Calculated properties

crystal & case & functional & remark & binding energy E$_b$ (> 0 if bound) with respect to the H interstitial 5.3 Å deep in Ge, for E$_F$ at the Ge VBM [eV] & binding energy E$_B$ (reference: H interstitial 5.3 Å into the Ge, E$_F$ = (E$_C$ + E$_V$)/2 in Ge, positive means bound) [eV] & binding energy relative to interstitial H at a depth of 5.3 Å in the Ge (positive if bound) with the Fermi level at the Ge conduction band minimum [eV] \\
\hline
Ge dangling-bond site (backing atoms Ge, Ge, O) with incorporated hydrogen in the vicinity of the interface of HfO$_2$ with (001)-oriented Ge & interface 2 (lower Ge(001) face in contact with HfO$_2$), 0.3 Å into the Ge & HSE06 & one site in one model; a lower structure may be missing; not checked against measurements & 1.81 & 1.84 & 1.37 \\